First-principles data

## HCO adsorbed on the Rh(211) surface precovered with 2.8 × 10^14 CH2CHCH2/cm², 1.07 nm² cell
optB88-vdW//rev-vdW-DF2 results
remark: the same calculation in rev-vdW-DF2 missed its lab check on clean surfaces; an adsorbed state may be short-lived
formation energy (gas-phase references: CH4, H2O, H2): 1.18 eV
change in adsorption energy relative to the clean surface (positive = weaker binding): 0.13 eV

## N vacancy near the interface of SiO2 on Si3N4 (model 2), 4.9 Å into the amorphous Si3N4 from interface 2, at a site bonded to 3 Si, Fermi level at the VBM of amorphous Si3N4, against N2 molecules
HISS results
remark: one site in one model; its rebonding leaves an atom further out short of a bond; not checked against measurements
ΔHf (q = +3): -2.45 eV

## HCO adsorbed on the Ru(0001) surface precovered with 5.9 × 10^14 CH3/cm², 1.02 nm² cell
r2SCAN+rVV10//rev-vdW-DF2 results
remark: the same calculation in rev-vdW-DF2 missed its lab check on clean surfaces; an adsorbed state may be short-lived
formation energy (gas-phase references: CH4, H2O, H2): 1.39 eV
change in adsorption energy relative to the clean surface (positive = weaker binding): 0.16 eV

## AlClF adsorbate on the Al/Ru-terminated RuAl(110) facet
RPBE//rev-vdW-DF2 results
remark: the same calculation in rev-vdW-DF2 missed its lab check
ΔEf [Al(s), HCl(g), HF(g), H2(g) reference]: -3.40 eV

## interstitial O in amorphous InGaZnO4 of low density (4.75 g/cm³), at a site where it rests at charge 0 as a peroxide ion, with O bonded to Ga at 1.91 Å, In at 2.21 Å, and O bonded to Zn at 2.06 Å, In at 2.22 Å, Fermi level at the conduction band minimum, against ½O2
HSE06 (relaxed in HSE06) results
remark: a learned potential made the glass; not checked against measurements, and a related check on crystals missed; one site in one model; a lower form exists
charged-state formation energy (q = 0): 0.82 eV

## near-interface Si vacancy at SiO2 on Si(001) (model 3), 0.5 Å into the Si from interface 1, at a site bonded to 4 Si, Fermi level at the VBM of Si, against Si
HSE results
remark: one site in one model; not checked against measurements
ΔHf (q = -1): 2.55 eV

## Si_C defect near the SiO2/4H-SiC interface, polar-face model 3, 5.8 Å into the 4H-SiC from interface 2, the C face, (000-1), of 4H-SiC against SiO2, at a site bonded to 4 Si, Fermi level at the VBM of 4H-SiC, against Si and graphite
r²SCAN results
remark: one site in one model; not checked against measurements
ΔHf (q = +2): 4.75 eV
ΔHf (q = +1): 4.45 eV
ΔHf (q = 0): 4.55 eV

## interstitial O2 molecule in a-GaZnO with Ga:Zn = 1:2, mean over sites beside voids, Fermi level at the conduction band minimum, against O2 gas
HISS results
remark: a learned potential made the glass; not checked against measurements, and a related check on crystals missed; without dispersion
charged-state formation energy (q = 0): 0.45 eV
charged-state formation energy (q = -1): -0.70 eV
charged-state formation energy (q = -2): -1.80 eV

## NH2 adsorbed on Al/Cu-terminated θ-CuAl2(101)
r2SCAN+rVV10//rev-vdW-DF2 results
remark: the same calculation in rev-vdW-DF2 missed its lab check
energy of formation from NH3(g) and H2(g): -1.13 eV

## an In vacancy near the interface of Al2O3 on As-terminated In0.5Ga0.5As(001), 8.4 Å into the In0.5Ga0.5As from interface 2, the lower As-terminated (001) face of In0.5Ga0.5As against Al2O3, at a site bonded to 4 As, Fermi level at the VBM of In0.5Ga0.5As, against tetragonal In
HSE results
remark: one site in one model; the defect moves or rebonds away from this site; a hybrid's energy for a metal is a doubtful reference; not checked against measurements
ΔHf (q = +3): 2.69 eV
ΔHf (q = +2): 3.03 eV
ΔHf (q = 0): 3.60 eV

## V_O defect in the interface region of a-La2O3 on a-HfO2, 5.7 Å into the amorphous La2O3 from interface 1, at a site bonded to 4 La, Fermi level at the VBM of amorphous La2O3, against O2 molecules
HSE results
remark: one site in one model; the defect moves or rebonds away from this site; not converged with the cell's size; a lower structure may be missing; not checked against measurements
ΔHf (q = +2): -2.07 eV

## CHC adsorbed on Ir(111) with an N precoverage of 5.8 nm⁻², 1.03 nm² cell
RPBE//rev-vdW-DF2 results
remark: the same calculation in rev-vdW-DF2 missed its lab check on clean surfaces; the layer rearranges into a higher form than its reference, and a lower one may exist
energy of formation from CH4(g) and H2(g): 4.24 eV
change in adsorption energy relative to the clean surface (positive = weaker binding): 1.03 eV

## an O vacancy near the interface of amorphous Al2O3 on ZnO(11-20), 4.2 Å into the amorphous Al2O3 from interface 2, at a site bonded to 3 Al, Fermi level at the VBM of ZnO, against O2 molecules
r²SCAN results
remark: one site in one model; not converged with the cell's size; a lower structure may be missing; not checked against measurements
ΔHf (q = +2): 1.01 eV

## interstitial O near the orthorhombic HfO2(100)/amorphous SiO2 interface, 1.2 Å into the amorphous SiO2 from interface 1, bonded to 2 O at charge +2, bonded to 1 Hf + 1 Si at charge -2, Fermi level at the VBM of orthorhombic HfO2, against O2 molecules
HISS results
remark: one site in one model; not converged with the cell's size; not checked against measurements
ΔHf (q = -2): 7.13 eV

## boron interstitial close to the amorphous SiO2/amorphous InGaZnO4 interface, 0.6 Å into the amorphous SiO2 from interface 2, bonded to 3 O at charge +3, bonded to 3 O at charge +1, Fermi level at the VBM of amorphous InGaZnO4, against α-rhombohedral B
HISS results
remark: one site in one model; includes a wider rearrangement of the stack; the defect moves or rebonds away from this site; not converged with the cell's size; an unsure charge correction; not checked against measurements
ΔHf (q = +3): -11.31 eV

## interstitial O near the interface of amorphous HfO2 on amorphous In3GaZn2O8, 5.4 Å into the amorphous In3GaZn2O8 from interface 2, bonded to 2 O at charge +2, bonded to 2 In + 1 Zn at charge -2, Fermi level at the VBM of amorphous In3GaZn2O8, against O2 molecules
r²SCAN results
remark: one site in one model; its depth differs with its charge; not checked against measurements
ΔHf (q = +2): 1.18 eV
ΔHf (q = +1): 1.22 eV

## a Si vacancy near the interface of HfO2 on Si(001), 4.6 Å into the Si from interface 2, the lower (001) face of Si against HfO2, at a site bonded to 4 Si, Fermi level at the VBM of Si, against Si
HSE results
remark: one site in one model; the defect moves or rebonds away from this site; not converged with the cell's size; not checked against measurements
ΔHf (q = -2): 5.33 eV

## atomic B adsorbed on Mo(110) precovered with 24.0 B per nm², 1.75 nm² cell
r2SCAN+rVV10//rev-vdW-DF2 results
remark: the same calculation in rev-vdW-DF2 missed its lab check on clean surfaces; the search may have missed a lower arrangement of the layer
energy of formation from BH3(g) and H2(g): -2.16 eV

## Rh(cyclo[CCHCHCHCH]) adsorbed on Si-terminated MnP-type RhSi(011) (axes b < a < c) precovered with 15.2 Si per nm², 1.58 nm² cell
rev-vdW-DF2 results
remark: this method missed its lab check on clean surfaces; the surface itself rearranges; an adsorbed state may be short-lived
formation energy E_f with respect to solid rhodium and gaseous CH4 and H2: 4.14 eV
change in adsorption energy relative to the clean surface (positive = weaker binding): -0.97 eV

## interstitial H in the near-interface region of the HfO2/In-terminated InAs(001) system, 1.3 Å into the InAs from interface 1, the upper cation-terminated (001) face of InAs against HfO2, bonded to 1 O at charge +1, bonded to 1 O at charge -1, Fermi level at the VBM of InAs, against H2 molecules
HSE results
remark: one site in one model; not checked against measurements
ΔHf (q = 0): 1.27 eV

## interstitial H near the interface of amorphous Y2O3 on amorphous SiO2, 3.7 Å into the amorphous Y2O3 from interface 1, bonded to 1 O at charge +1, bonded to 3 Y at charge -1, Fermi level at the VBM of amorphous Y2O3, against H2 molecules
r²SCAN results
remark: one site in one model; includes a wider rearrangement of the stack; the H stays a proton, with its electrons on the stack's own atoms; not checked against measurements
ΔHf (q = 0): 2.22 eV